| crystal | space group | system | functional | ionization potential [eV] |
|---|---|---|---|---|
| BaSiTe$_3$(010) slab | P-1 | film 7.7 angstroms in thickness | SCAN | 5.3 |